Relaxed structures from a DFT study of the aqueous cleavage of the Si-N bond of Si(NH2)2(OH)-NH2 (a cluster model of silicon nitride) by F⁻; 3 further explicit waters

They can include metastable forms and fragments. Learned potentials proposed many of the starting structures.

An intermediate (1 F, 13 H, 3 N, 4 O and 1 Si atoms, charge -1, singlet), relaxed in B3LYP-D4 in a continuum of water:
22
pbc="F F F"
N -0.519 -0.695 -2.31
Si -0.642 -0.688 -0.571
N 0.094 -2.002 0.357
O -1.136 0.628 0.231
N 1.336 0.141 -0.599
F -2.158 -1.524 -0.619
O 0.344 -1.195 3.038
O 0.003 1.504 2.347
O -0.758 2.879 -1.025
H -1.372 -0.849 -2.843
H 0.096 -0.054 -2.803
H 1.068 -2.228 0.159
H -0.44 -2.87 0.338
H -0.915 1.986 -0.562
H -0.956 2.71 -1.957
H 1.676 0.26 0.358
H 0.272 -0.22 2.931
H 0.233 -1.522 2.101
H 0.842 1.902 2.073
H -0.428 1.155 1.476
H 1.312 1.077 -1.012
H 2.046 -0.394 -1.107

An intermediate (1 F, 13 H, 3 N, 4 O and 1 Si atoms, charge -1, singlet), relaxed in B3LYP-D4 in a continuum of water:
22
pbc="F F F"
N -1.4 -1.085 -0.73
Si 0.016 0.49 -0.889
N -0.329 0.459 -2.597
O 1.121 -0.481 -0.213
N -1.069 1.373 0.199
F 1.027 1.888 -1.069
O -0.611 0.41 2.804
O 0.697 -1.899 1.864
O 3.247 0.65 0.741
H -1.046 -1.923 -1.197
H -2.327 -0.893 -1.121
H -0.676 -0.377 -3.057
H 0.297 0.97 -3.215
H -1.534 -1.34 0.252
H -0.763 0.798 1.897
H -2.067 1.183 0.122
H 3.204 1.574 0.455
H -0.172 -0.447 2.604
H 0.082 -2.607 1.626
H 2.402 0.231 0.347
H 0.843 -1.359 0.995
H -0.941 2.384 0.182

An intermediate (1 F, 13 H, 3 N, 4 O and 1 Si atoms, charge -1, singlet), relaxed in B3LYP-D4 in a continuum of water:
22
pbc="F F F"
N -1.367 -0.54 -0.383
Si 0.2 0.22 -1.455
N -0.79 0.036 -2.859
O 0.105 1.634 -0.584
N 1.188 -1.055 -0.764
F 1.518 0.771 -2.416
O 2.283 0.079 1.643
O -1.079 -0.74 2.627
O 0.037 1.486 2.023
H -1.18 -0.663 0.624
H -1.679 -1.451 -0.734
H -1.793 -0.119 -2.839
H -0.483 0.407 -3.754
H 2.014 -1.31 -1.303
H 1.514 0.671 1.879
H 0.742 -1.903 -0.421
H -2.176 0.085 -0.445
H 1.968 -0.347 0.807
H 0.026 1.598 0.426
H -0.642 0.176 2.472
H -0.055 2.282 2.563
H -0.352 -1.321 2.892
